DFT results

According to hybrid DFT (HSE06), tetragonal Ga$_{4}$AlSb$_{4}$As (space group I$\bar{4}$m2) has an atomic volume of 27.8 Å^3/atom.
According to DFT (r2SCAN), cubic ScZrRuCo (space group F$\bar{4}$3m) (remark: doubtful: a missing or small moment may come from starting with too little spin, or none) has an atomic volume of 16.2 Å^3/atom.
According to DFT (LDA), hexagonal Ti$_{6}$GaAs$_{2}$ (space group P$\bar{6}$2m) has an atomic volume of 15.4 Å^3/atom.
According to HISS, monoclinic Ca$_{6}$Si$_{2}$SO (space group C2/m) has an atomic volume of 24.3 Å^3/atom.
According to HISS, monoclinic La$_{6}$As$_{2}$SbBi$_{3}$ (space group C2/m) (P = 6 GPa) has an atomic volume of 31.1 Å^3/atom.
According to DFT-PBEsol, rhombohedral Ba$_{2}$GeAl (space group R3m) has an atomic volume of 37.0 Å^3/atom.
At the r2SCAN+SOC level, W2IrPt (space group P4/mmm) shows an atomic volume of 15.1 Å^3/atom.
According to DFT-PBEsol, orthorhombic Lu$_{2}$B$_{3}$C (space group Imm2) has an atomic volume of 10.2 Å^3/atom.
At the DFT-PBEsol level, tetragonal BaRhAl$_{4}$Si$_{2}$ (space group P4/mmm) shows an atomic volume of 18.7 Å^3/atom.
According to mBEEF, CdZnSnSe4 (space group I-4) (+1% biaxial strain in the (001) plane) has an atomic volume of 28.8 Å^3/atom.
According to rVV10, Ti6TeSe3 (space group Amm2) has an atomic volume of 20.2 Å^3/atom.
According to DFT-PBEsol, orthorhombic W$_{3}$Zn$_{2}$CdAl$_{6}$ (space group Fmmm) (remark: doubtful: it relaxed to a cell whose proportions differ from the given one's by over 8%) has an atomic volume of 15.0 Å^3/atom.